DFT results

[HSE06] VMnIrAl [F-43m, No. 216]: computed energy band gap = 0.53 eV